{"compound": "TiPd9Bi2", "space_group": "P4/mmm", "method": "r2SCAN", "formation energy per atom [eV per atom]": -0.35}
{"compound": "orthorhombic BiMo2F11", "space_group": "No. 72", "method": "r2SCAN+U", "formation energy per atom [eV per atom]": -2.66}
{"compound": "orthorhombic Ni6Cu5Si", "space_group": "No. 65", "method": "r2SCAN", "formation energy per atom [eV per atom]": -0.09}
{"compound": "rhombohedral CsBe2ScF8", "space_group": "No. 148", "method": "r2SCAN", "formation energy per atom [eV per atom]": -3.71}
{"compound": "cubic LaY3S4", "space_group": "No. 221", "method": "r2SCAN", "formation energy per atom [eV per atom]": -2.26}
{"compound": "orthorhombic KCuAm2Se4", "space_group": "No. 63", "method": "r2SCAN+rVV10", "formation energy per atom [eV per atom]": -1.53}
{"compound": "CaLa6Rh4", "space_group": "P1", "method": "r2SCAN", "formation energy per atom [eV per atom]": -0.58}
{"compound": "monoclinic KCoIrS3", "space_group": "No. 11", "method": "r2SCAN", "formation energy per atom [eV per atom]": -0.74}
{"compound": "tetragonal Ta4CoRh", "space_group": "No. 124", "method": "r2SCAN", "formation energy per atom [eV per atom]": -0.26}
{"compound": "rhombohedral Cs2HgWCl6", "space_group": "No. 166", "method": "r2SCAN+U+rVV10", "formation energy per atom [eV per atom]": -1.45}
{"compound": "orthorhombic Sr3Si5", "space_group": "No. 63", "method": "r2SCAN", "formation energy per atom [eV per atom]": -0.42}
{"compound": "BaYAgF6", "space_group": "P-31c", "method": "r2SCAN", "formation energy per atom [eV per atom]": -3.54}
{"compound": "MnCo3As4", "space_group": "P2/m", "method": "r2SCAN", "formation energy per atom [eV per atom]": -0.22}
{"compound": "Rb4BeSb2", "space_group": "R-3m", "method": "r2SCAN+rVV10", "formation energy per atom [eV per atom]": -0.47}
{"compound": "tetragonal Ni3Rh2", "space_group": "No. 139", "method": "r2SCAN", "formation energy per atom [eV per atom]": 0.03}
{"compound": "trigonal KCeCoF6", "space_group": "No. 163", "method": "r2SCAN+U", "formation energy per atom [eV per atom]": -3.35}
{"compound": "HfNbGe", "space_group": "Pnma", "method": "r2SCAN", "formation energy per atom [eV per atom]": -0.70}
{"compound": "TlPbDyBr6", "space_group": "P-31c", "method": "r2SCAN+rVV10", "formation energy per atom [eV per atom]": -1.49}
{"compound": "monoclinic Y3AgAl3", "space_group": "No. 12", "method": "r2SCAN", "formation energy per atom [eV per atom]": -0.46}
{"compound": "ZrTiAl", "space_group": "Cmcm", "method": "r2SCAN", "formation energy per atom [eV per atom]": -0.35}
{"compound": "rhombohedral Y2NiCoO6", "space_group": "No. 148", "method": "r2SCAN+U", "formation energy per atom [eV per atom]": -2.51}
{"compound": "orthorhombic Ce2InS5", "space_group": "No. 55", "method": "r2SCAN", "formation energy per atom [eV per atom]": -1.75}
{"compound": "monoclinic Zn2InGa3", "space_group": "No. 12", "method": "r2SCAN", "formation energy per atom [eV per atom]": 0.06}
{"compound": "monoclinic CoPd4Pt3", "space_group": "No. 12", "method": "r2SCAN", "formation energy per atom [eV per atom]": -0.03}